SevenNet-l3i5 (machine-learned potential) run on TaNb3As2Bi2 (Pmm2) (remark: doubtful: it relaxed to a cell whose proportions differ from the given one's by over 8%) finished: lowest zone-center optical phonon frequency (negative if imaginary) = 29.50 cm⁻¹
GGA-PBEsol run on Al2NbTi (Pmmm) finished: lowest zone-center optical phonon frequency (negative if imaginary) = 104.2 cm⁻¹
PET-OMat-S+D3(BJ) (machine-learned potential) run on In2AlN3 (P-3m1), with the lattice vectors of AlSc2N3 finished: lowest zone-center optical phonon frequency (negative if imaginary) = 135.3 cm⁻¹
GGA-PBE run on KSbSe2 (P2/c), -1.5% biaxial strain in the (100) plane finished: lowest zone-center optical phonon frequency (negative if imaginary) = 25.72 cm⁻¹
MACE-MPA-0 (machine-learned potential) run on In2PbO4 (Ama2) finished: lowest zone-center optical phonon frequency (negative if imaginary) = 15.03 cm⁻¹
PET-OMat-S (machine-learned potential) run on Ag3Fe (Pmm2) finished: lowest zone-center optical phonon frequency (negative if imaginary) = 66.89 cm⁻¹
PET-OMat-S (machine-learned potential) run on NiPtIr2 (Pmmm) finished: lowest zone-center optical phonon frequency (negative if imaginary) = 93.13 cm⁻¹
GGA-PBE run on Al4PAs3 (P3m1) finished: lowest zone-center optical phonon frequency (negative if imaginary) = 59.52 cm⁻¹